Calculated properties

compound; space group; case; theory; result; expt.
sphalerite ZnSe(110) slab; -; 18.3 Å film; PBE; IP 5.68 eV; ionisation energy = 6.82 eV ((110) face, photothreshold)
Bi2Te2Se; -; sheet, under -1% of biaxial strain in its plane; LDA; "calculated largest spacing between adjacent energy levels near the Fermi level 0.947 eV; calculated energy gap between occupied and unoccupied states 0.947 eV"; -
D022 ZrAl3; I4/mmm; neutral Zr vacancy, 36-atom cell, Al-rich; PBE; ΔEf 1.04 eV; -
NiCoB2(001) slab; P2_1/m, monoclinic; 16.0 Å film; PBEsol; work function Φ 4.69 eV; -
rock-salt NaF(001) slab; Fm-3m, cubic; 7.0 Å film; PBE; IP 6.79 eV; -
BiBr3; C2/m, monoclinic; -; rev-vdW-DF2; calculated energy gap 2.61 eV; -
ScAl2N3; P63mc; Fe substituting for Sc, 1 in 6; HSE06; "calculated largest spacing between adjacent energy levels near the Fermi level 2.904 eV; calculated energy gap between occupied and unoccupied states 2.904 eV; total spin moment per cell 5 Bohr magnetons; largest local magnetic moment (spin contribution) 3.624 Bohr magnetons"; -
ZrTiCu2; P4/mmm, tetragonal; -; EAM (force field); "C44 74.30 GPa; ν (Hill average) 0.345"; -